First-principles data

lithium hexafluoroferrate(III) [R3] / PBE+U / cell volume per atom: 10.4 Å3/atom
ZrOsP [P-62m] / DFT (r2SCAN) / cell volume per atom: 15.3 Å3/atom
RbTaCl<sub>6</sub> [F-43m], temperature: 600, doping: 21 / scattering in proportion to the density of states in r2SCAN / Seebeck coefficient at 600 K and an electron concentration of 10²¹ cm⁻³ with a scattering rate proportional to the density of states: -171 uV/K / thermopower at 600 K for hole doping of 10²¹ cm⁻³ in the DOS scattering model: 190 uV/K
tin diiodide [Pmma] / DFT (r2SCAN) / m<sub>e</sub>*: 0.22 m₀